First-principles data

## hexagonal cadmium(II) telluride
MS2 results
remark: doubtful: it includes the strain energy of another functional's geometry
enthalpy of formation: -0.4 eV per atom
experimental value: CdTe (ZnS type, F-43m): formation enthalpy = -24.33 kcal/mol (298 K)

## Cu2SSe [P3m1], -1.5% uniaxial strain along [11-20]
rev-vdW-DF2 results
lattice parameter along the a axis: 3.887 angstrom
lattice parameter c: 17.02 angstrom
D$_{calc}$: 5.393 g/cm³
⟨d$_{NN}$⟩: 2.288 angstrom
d$_{min}$(Se–first shell): 2.277 angstrom
maximum distance from Se to its first-shell neighbors: 2.412 angstrom

## Cu$_{2}$InScO$_{4}$ [P-3m1]
PBEsol results
electron band mass: 0.49 m₀

## stannous sulfide, sheet, lattice parameters set to PbS values
PBEsol results
valence band maximum below the vacuum level: 4.6 eV

## Heusler MnPd$_{2}$Sb [Fm-3m], uniaxial strain ε = +1.6% along [001]
LDA (VWN) results
net magnetic moment μ: 1.0 μB per atom
experimental value: unstrained MnPd2Sb (L2_1 Heusler, Fm-3m): saturation moment per atom = 1.1 μB

## TaNbCN [Pm]
r2SCAN results
cell volume per atom: 14 Å³ per atom

## LiPbI3 [Pm-3m]
LDA results
electron band mass: 0.13 m₀

## ordered Mg$_{0.5}$Cd$_{0.5}$Se [P3m1]
r2SCAN0 results
calculated smallest direct gap: 3.353 eV

## AuGaNI [R3m]
vdW-DF results
electronic DOS in a window of about ±0.2 eV centered on the Fermi energy: 0.337 states/eV per atom

## γ-phosphorus(V) nitride, (001) biaxial strain, ε$_{∥}$ = -3.6%, ε$_{⊥}$ = 0
HSE06@PBE results
calculated band-gap energy: 4.1 eV
experimental value: P3N5 (amorphous): optical gap = 5.1 eV (film, approximate value)

## ordered Cd$_{0.25}$Mg$_{0.75}$Te [Cm]
PBEsol results
v$_{t}$ (polycrystal): 1.645 km/s
Θ$_{D}$ (elastic): 170.8 K

## L12 MnNi3 [Pm-3m]
LDA results
electronic DOS in a window of about ±0.2 eV centered on the Fermi energy: 1.220 states/eV per atom
spin polarization P close to the Fermi level: 19.82 %
largest local spin magnetic moment μ$_{spin}$: 2.721 μB
experimental value: ordered moment = 3.2 μB (for Mn, ordered alloy)